gaseous SiH2(tBu), name: (tert-butyl)dihydridosilicon | binary-encounter-Bethe (BEB) theory on Hartree-Fock orbitals with an ωB97M-V threshold (remark: not checked against measurements) | total electron-impact ionization cross section at 50 eV 14.1 Å² | total electron-impact ionization cross section at 70 eV 14.8 Å² | total electron-impact ionization cross section at 100 eV 14.2 Å² | total electron-impact ionization cross section at 200 eV 11.0 Å² | total electron-impact ionization cross section at 500 eV 6.29 Å² | total electron-impact ionization cross section at 1000 eV 3.78 Å²
clean Si0.75Ge0.25(001) 2x1, reaction SiH4(g) → SiH3* + H* (dissociative adsorption) at the two atoms of one dimer (bare Si and bare Si), 2.41 nm² supercell | transition-state theory on r²SCAN+rVV10 (remark: this method missed its lab check on barriers; one random arrangement of the alloy) | log10 of the rate of crossing the barrier in s⁻¹ (from the gas at 1 Torr, per free site, 400 °C) 3.4 | log10 of the rate of crossing the barrier in s⁻¹ (from the gas at 1 Torr, per free site, 600 °C) 3.3 | log10 of the rate of crossing the barrier in s⁻¹ (from the gas at 1 Torr, per free site, 800 °C) 3.3 | log10 of the rate of crossing the barrier in s⁻¹ (from the gas at 1 Torr, per free site, 1000 °C) 3.4 | log10 of the rate constant of crossing the barrier in s⁻¹ (from the adsorbed state, 400 °C) 10.1 | log10 of the rate constant of crossing the barrier in s⁻¹ (from the adsorbed state, 600 °C) 10.6
unsupported 6-cation-layer slab model of the rutile (P42/mnm) SnO2 (101) surface, without adsorbed species | one-shot HSE06 on r²SCAN+rVV10 orbitals and geometries (remark: not checked against measurements; a one-shot gap may be too wide; the k-mesh can miss a band edge) | electron affinity (from the bulk band edge, mean of both faces) 5.80 eV
bare molybdenum(110), reaction Si(NCO)4 → Si(NCO)3* + NCO*, surface cell area 1.12 nm², p = 10 Pa | transition-state theory on rev-vdW-DF2//r²SCAN+rVV10 (remark: this method missed its lab check on sticking probabilities) | Arrhenius activation energy of the reaction from the adsorbed state (250 °C) 0.89 eV | log10 of the rate constant of the reaction from the adsorbed state in s⁻¹ (250 °C) 5.1 | log10 of the reverse rate constant in s⁻¹ (250 °C) 5.3 | log10 of the forward rate per site in s⁻¹, ignoring the reverse reaction (250 °C) 4.2